r2SCAN+rVV10 gives Cs2Hg3Ge2S8 (P-1) a phonon free energy Fph(50 K) of 30 meV atom⁻¹, a phonon free energy Fph(100 K) of 23 meV atom⁻¹, a phonon free energy Fph(200 K) of -3 meV atom⁻¹, a phonon free energy Fph(298 K) of -39 meV atom⁻¹, a phonon free energy Fph(600 K) of -192 meV atom⁻¹ and a phonon free energy Fph(1000 K) of -453 meV atom⁻¹. DFT (r2SCAN) predicts that Ba3Rh2O9 (R-3c) has a phonon free energy Fph(50 K) of 57 meV atom⁻¹, a phonon free energy Fph(100 K) of 54 meV atom⁻¹, a phonon free energy Fph(200 K) of 42 meV atom⁻¹, a phonon free energy Fph(298 K) of 21 meV atom⁻¹, a phonon free energy Fph(600 K) of -81 meV atom⁻¹ and a phonon free energy Fph(1000 K) of -273 meV atom⁻¹. r2SCAN+rVV10 predicts that ordered BaSe0.2S0.8 (Immm, No. 71) has a phonon free energy Fph(50 K) of 22 meV atom⁻¹, a phonon free energy Fph(100 K) of 17 meV atom⁻¹, a phonon free energy Fph(200 K) of -8 meV atom⁻¹, a phonon free energy Fph(298 K) of -45 meV atom⁻¹, a phonon free energy Fph(600 K) of -200 meV atom⁻¹ and a phonon free energy Fph(1000 K) of -467 meV atom⁻¹. DFT (r2SCAN) predicts that Cu2Mg(PO4)2 (P1, No. 1) has a phonon free energy Fph(50 K) of 88 meV atom⁻¹, a phonon free energy Fph(100 K) of 87 meV atom⁻¹, a phonon free energy Fph(200 K) of 80 meV atom⁻¹, a phonon free energy Fph(298 K) of 67 meV atom⁻¹, a phonon free energy Fph(600 K) of -6 meV atom⁻¹ and a phonon free energy Fph(1000 K) of -155 meV atom⁻¹. r2SCAN+U predicts that Cs4KLiFe2F12 (R-3m, No. 166) has a phonon free energy Fph(50 K) of 39 meV atom⁻¹, a phonon free energy Fph(100 K) of 34 meV atom⁻¹, a phonon free energy Fph(200 K) of 15 meV atom⁻¹, a phonon free energy Fph(298 K) of -14 meV atom⁻¹, a phonon free energy Fph(600 K) of -145 meV atom⁻¹ and a phonon free energy Fph(1000 K) of -377 meV atom⁻¹. r2SCAN+U gives PbMnO(BO3) (Pnma, No. 62) a phonon free energy Fph(50 K) of 82 meV atom⁻¹, a phonon free energy Fph(100 K) of 80 meV atom⁻¹, a phonon free energy Fph(200 K) of 70 meV atom⁻¹, a phonon free energy Fph(298 K) of 53 meV atom⁻¹, a phonon free energy Fph(600 K) of -33 meV atom⁻¹ and a phonon free energy Fph(1000 K) of -199 meV atom⁻¹. r2SCAN+rVV10 predicts that BaLa2Se4 (Cmcm, No. 63) has a phonon free energy Fph(50 K) of 19 meV atom⁻¹, a phonon free energy Fph(100 K) of 13 meV atom⁻¹, a phonon free energy Fph(200 K) of -15 meV atom⁻¹, a phonon free energy Fph(298 K) of -55 meV atom⁻¹, a phonon free energy Fph(600 K) of -220 meV atom⁻¹ and a phonon free energy Fph(1000 K) of -500 meV atom⁻¹. r2SCAN+rVV10 predicts that Pt2S3 (R-3m, No. 166) has a phonon free energy Fph(50 K) of 43 meV atom⁻¹, a phonon free energy Fph(100 K) of 41 meV atom⁻¹, a phonon free energy Fph(200 K) of 27 meV atom⁻¹, a phonon free energy Fph(298 K) of 4 meV atom⁻¹, a phonon free energy Fph(600 K) of -107 meV atom⁻¹ and a phonon free energy Fph(1000 K) of -313 meV atom⁻¹.